First-principles data

| Formula | Symmetry | Case | Theory | Remark | Result |
|---|---|---|---|---|---|
| vapor-phase ligand metathesis of ZnCl$_2$ with SiH(CH$_3$)$_3$ giving ZnHCl and SiCl(CH$_3$)$_3$ | - | - | transition-state theory with Eckart tunneling on ωB97M-V//ωB97X-D3(BJ) | not checked against measurements | log10 of the high-pressure-limit rate constant (cm³ molecule⁻¹ s⁻¹) at 100 °C -24.4; log10 of the high-pressure-limit rate constant (cm³ molecule⁻¹ s⁻¹) at 200 °C -22.1; log10 of the high-pressure-limit rate constant (cm³ molecule⁻¹ s⁻¹) at 300 °C -20.6; log10 of the high-pressure-limit rate constant (cm³ molecule⁻¹ s⁻¹) at 400 °C -19.5 |
| bixbyite In$_2$O$_3$ | - | Co on the In site ($\mathrm{Co_{In}}$), charge -1, spin 3/2, on the In site with 6 O at a mean 2.19 Å, about C2 symmetry, nucleus: In with 6 O at 2.15 to 2.21 Å, 3.33 Å from the atom with the most spin, mean of 2 alike | r²SCAN on HSE06 geometries | - | quadrupolar coupling constant C$_Q$ of ¹¹⁵In 140 MHz; integrated spin magnetization in the atom's Voronoi volume 0.000 electrons |
| α-Al$_2$O$_3$ | R$\bar{3}$c | As on the O site ($\mathrm{As_{O}}$), total magnetic moment 0 μB for q = +3 and 1 μB for q = +2, metastable configuration at q = +2 | r²SCAN | it has rearranged away from the named sites; one charge is never the lowest (negative U); such values missed their lab check | emission linewidth at 0 K for electron capture by the +3 charge state 0.66 eV; emission bandwidth at 0 K for hole capture by a center of charge +2 0.67 eV |
| RuSi | Pm$\bar{3}$m | Be on the Si site ($\mathrm{Be_{Si}}$), rich limits from the elemental reference phases or the onset of spontaneous vacancy formation, neglecting secondary compound phases | optB86b-vdW on r²SCAN geometries | not checked against measurements; may not be converged with the cell's size | Be impurity formation energy in the Ru-rich limit, referenced to bulk Be -0.96 eV; Be impurity formation energy in the Si-rich limit, referenced to bulk Be -0.36 eV |
| the gas-phase reaction Hf(tBu)(OMe)3 → Hf(OMe)3 + tBu | - | - | a collision-limit estimate on PBE0-D3(BJ) | not checked against measurements | log10 of an upper bound on the high-pressure rate constant in s⁻¹ at 200 °C -7.5; log10 of an upper bound on the high-pressure rate constant in s⁻¹ at 300 °C -2.6; log10 of an upper bound on the high-pressure rate constant in s⁻¹ at 400 °C 0.9 |
| OsSi | Pm$\bar{3}$m | freestanding (100) thin film (t = 0.44 nm), 3 atomic layers, symmetric Si termination | PBEsol + non-self-consistent spin-orbit coupling on rescaled r²SCAN geometries | - | DOS at E$_F$ 0.421 states/(eV atom) |
| wurtzite GaN | P63mc | vacancy of Ga next to interstitial F, net spin 1 μB at charge +1 and 2 μB at charge 0 | r²SCAN | the spin is unsure; may be a broken-symmetry spin state; the same atoms are lower as another defect; this method missed its lab check | ε(0/+) − E$_v$ 0.49 eV; E$_c$ − ε(0/+) 1.87 eV |
| isolated P adatom on Ti(0001) | - | - | transition-state theory on PBEsol | the same calculation in r2SCAN+rVV10 missed its lab check on barriers; the program warned about an electronic state | surface-diffusion hop rate per path, lowest-barrier direction, 25 °C 1.8e+08 s⁻¹; surface-diffusion hop rate per path, lowest-barrier direction, 100 °C 1.5e+09 s⁻¹; surface-diffusion hop rate per path, lowest-barrier direction, 250 °C 1.7e+10 s⁻¹; surface-diffusion hop rate per path, lowest-barrier direction, 400 °C 6.4e+10 s⁻¹ |
| hydroxylated m-HfO$_2$($\bar{1}$11) with terminal and bridging OH coverages of 2.3 and 2.3 nm⁻² | - | N atom (in C4H13N2OSn; bonded to 2 C and Sn, and to Hf of the surface) of the adsorbed product of the step O-Sn(NMe2)3* + H2O → O-Sn(NMe2)2(OH)* + HNMe2 (earlier: Sn(NMe2)4 binds at O-H and loses NMe2 as HNMe2), 0.76 nm⁻² coverage | PBEsol ΔSCF on r²SCAN+rVV10 geometries | its lab check passed, but had no case like this; the product may have lower forms | N 1s core-level binding energy (CLBE, from the surface's pre-adsorption vacuum level, aligned to one measured peak) 403.61 eV |
| amorphous HfO$_2$ film with W(110) top and bottom electrodes and 6.2 × 10¹⁴ cm⁻² of extra oxygen | - | W atom (bonded to 3 O at 2.07 to 2.29 Å and 6 W at 2.71 to 3.31 Å; bonded to the added O; in the electrode's outer plane) at interstitial O (1.3 Å outside the electrode's outer plane) in a stack | r²SCAN | one small model of the interface; the stack has a lower, rebuilt form; includes a wider rearrangement of the stack | ground-state Bader charge of W 0.77 e |
| CN$_4$Si$_2$ | Aea2 | vanadium on the Si site, chemical potentials referenced to the elemental phases | HSE | a hybrid suits this metal reservoir poorly; not checked against measurements | formation energy with the Fermi level at midgap 1.07 eV; q minimizing the formation energy E$_f$(q) at E$_F$ = E$_g$/2 above the VBM -1 e; charge-state +1 formation energy (E$_F$ at the VB maximum) -0.22 eV; charge-state 0 formation energy (E$_F$ at the VB maximum) 1.18 eV; charge-state -1 formation energy (E$_F$ at the VB maximum) 3.97 eV; charge-state -2 formation energy (E$_F$ at the VB maximum) 9.09 eV |
| Al(C$_2$H$_5$)$_3$ adsorbate on the Al/Ru-terminated RuAl(110) facet | - | - | detailed balance with unit sticking on r²SCAN+rVV10//rev-vdW-DF2 | the same calculation in rev-vdW-DF2 missed its lab check on binding energies; the slab's lower magnetic state isn't used | common logarithm of the desorption rate coefficient k$_{des}$ in s⁻¹ at 200 °C -9.7; common logarithm of the desorption rate coefficient k$_{des}$ in s⁻¹ at 300 °C -4.6; common logarithm of the desorption rate coefficient k$_{des}$ in s⁻¹ at 400 °C -1.0 |